First-principles data

formula; symmetry; case; theory; remark; surface energy σ [J m⁻²]
SrPd3; Pm-3m; (221) surface; DFT-PBE; -; 0.64
SrNi2Ge2; I4/mmm, #139; (105) facet, spin-paired calculation; r2SCAN+rVV10; -; 1.24
La2Ir3Al; R-3m, #166; (01-12) facet; DFT-PBE; -; 1.23
ScCuSn; P63mc, #186; (10-13) facet; DFT (r2SCAN); -; 1.45
Y2NiIr; Fm-3m, #225; (111) facet, spin-paired calculation; DFT (r2SCAN); -; 1.31
La2PtIn; Fm-3m, #225; (331) facet; DFT-PBE; perhaps lowered by a distortion; 0.51
LaIr2B2; Fddd; (010) surface; DFT-PBE; -; 1.50
PtBe2; Fd-3m, #227; (211) facet; DFT-PBE; -; 1.76
In3SnBr5; P21/m, #11; (103) facet; r2SCAN+rVV10; -; 0.16
AcThN2; R-3m, #166; (10-14) facet; DFT (r2SCAN); -; 0.88
BaBeSi; P63/mmc, #194; (0001) facet; DFT-PBE; -; 0.80
KPt3Si; Pm-3m; (210) surface; r2SCAN+rVV10; perhaps lowered by a distortion; 0.28
tetragonal BaCN2; -; (101) facet; r2SCAN+rVV10; -; 0.80
Yb3SiO; Pnma, #62; (100) facet; r2SCAN+rVV10; -; 1.05
Pt2CuGa; P4/mmm; (101) surface; DFT (r2SCAN); -; 1.73
Na2Cd3Cl8; R-3m; (01-15) surface; r2SCAN+rVV10; -; 0.34
Zr5Al4; P63/mcm, #193; (10-12) facet; DFT (r2SCAN); perhaps lowered by a distortion; 1.83
Ba2BiSb2; Immm; (011) surface; DFT-PBE; -; 0.32
Pt2Be; I4/mcm; (211) surface; DFT-PBE; -; 1.59
TaNbO2N2; P-1, #2; (100) facet; r2SCAN+rVV10; -; 1.70
TmCu2Si2; I4/mmm; (112) surface; DFT (r2SCAN); -; 1.57
LiBa2LuSi2; Pmc21, #26; (021) facet; r2SCAN+rVV10; may be polar; 0.84
MgAg2Cd; Fm-3m, #225; (111) facet; DFT-PBE; -; 0.93
PtRhO2N; P21/c, #14; (011) facet; DFT (r2SCAN); -; 1.85